{"compound": "Ti₂S₃Se", "space_group": "P3m1", "system": "neutral Se vacancy defect, 24-site supercell", "method": "LDA", "remark": "doubtful", "density of states within about 0.4 eV of the Fermi level [states/eV per atom]": 0.433}
{"compound": "NbW2MoS8", "space_group": "P3m1", "system": "neutral Mo-on-W antisite (site 1 of 2), 36-atom cell", "method": "PBE+rVV10L", "remark": "doubtful", "density of states within about 0.4 eV of the Fermi level [states/eV per atom]": 0.187}
{"compound": "La3Si3Sb", "space_group": "P-6m2", "system": "Sn substituting for Sb, 1 in 4", "method": "r2SCAN", "density of states within about 0.4 eV of the Fermi level [states/eV per atom]": 0.426}
{"compound": "ZrHfTi₂Cr₂N₆", "space_group": "C2", "method": "PBEsol", "density of states within about 0.4 eV of the Fermi level [states/eV per atom]": 0.382, "spin polarisation near the Fermi level [%]": -8.45, "largest spin moment on one atom [μB]": 2.068}